optB88-vdW predicts that NiSb₂ (nickel diantimonide) (space group Fm3̄m, No. 225) has a bulk modulus of 84 GPa. HSE06 hybrid DFT predicts that MoPtNi₂ (space group I4̄m2, No. 119) (remark: doubtful: it includes the strain energy of another functional's geometry) has an energy of formation of -0.10 eV per atom. SevenNet-l3i5 (machine-learned potential) gives WPt₂Cu (space group P4/mmm, No. 123) (remark: doubtful: it relaxed to a cell whose proportions differ from the given one's by over 8%) a shear modulus (Hill average) of 84.21 GPa, a Young's modulus (Hill average) of 223.9 GPa, an elastic constant C11 of 428.8 GPa, an elastic constant C12 of 127.5 GPa, an elastic constant C13 of 143.2 GPa and an elastic constant C33 of 304.6 GPa. HSE06 hybrid DFT predicts that AgInSTe (space group I2₁2₁2₁, No. 24) has a calculated smallest direct gap of 1.158 eV. DFT (PBEsol) predicts that LaCuPdAu (space group Pmmm) has a density of states within about 0.2 eV of the Fermi level of 0.616 states/eV per atom, a mean Fermi velocity of 4.101 10⁵ m/s, a Drude plasma energy (mean over directions) of 4.799 eV and a resistivity times mean free path, ρλ (mean over directions) of 13.23 10⁻¹⁶ Ω m². HSE06 hybrid DFT predicts that Heusler LuPd₂Sn (remark: doubtful: it includes the strain energy of another functional's geometry) has an energy of formation of -1.06 eV per atom. HSE06 hybrid DFT predicts that NbMo₂ (space group Cmmm, No. 65) (lattice parameters set to WMo₂ values) has a density of states within about 0.2 eV of the Fermi level of 0.418 states/eV per atom. PET-OMat-S (machine-learned potential) predicts that Hf3Sb (space group Pm-3m) has a lowest optical phonon at the zone centre (negative if imaginary) of 118.7 cm⁻¹. PET-OMat-S (machine-learned potential) gives V₂CuAl (space group P4/mmm, No. 123) a volume of 13.2 Å³ per atom. DFT (PBEsol) predicts that Ga₇As₄Sb₃ (space group R3m, No. 160) has a lowest optical phonon at the zone centre (negative if imaginary) of 28.80 cm⁻¹, a mean lattice thermal conductivity at 300 K of 15.51 W/(m K), a lattice thermal conductivity across the c axis at 300 K of 17.15 W/(m K), a lattice thermal conductivity along the c axis at 300 K of 12.22 W/(m K) and a mean lattice thermal conductivity at 300 K with a single isotope of each element of 15.76 W/(m K). HSE06 hybrid DFT predicts that Ba₂LaRuO₆ (space group R3̄, No. 148) (+1.5% equibiaxial strain in (0001), other strain components zero) (remark: not the ground state) has a mean distance to the nearest neighbour of 2.176 Å, a shortest distance from Ba to its first shell of neighbours of 2.824 Å and a longest distance from Ba to its first shell of neighbours of 3.125 Å. DFT (PBEsol) gives InZn₂ (space group C2/m, No. 12) a density of 7.584 g/cm³, a mean distance to the nearest neighbour of 2.760 Å, a lattice constant a of 4.186 Å, a lattice constant b of 4.197 Å, a lattice constant c of 6.445 Å and a β of the conventional cell of 108.2 °. r2SCAN meta-GGA gives Li2AlIrO4 (space group P2/m) a lowest optical phonon at the zone centre (negative if imaginary) of 130.9 cm⁻¹, a mean electronic relative permittivity of 4.147 and a long-wavelength refractive index (mean over directions) of 2.037. HSE06 hybrid DFT predicts that Zr₂WAu (space group Fm3̄m, No. 225) has a calculated band gap of 0.00 eV. OFR2 gives HfZrTi2N4 (space group Pmm2) a density of states within about 0.2 eV of the Fermi level of 0.288 states/eV per atom. optB86b-vdW gives MgScCu (space group P6̄2m, No. 189) a density of states within about 0.2 eV of the Fermi level of 0.957 states/eV per atom.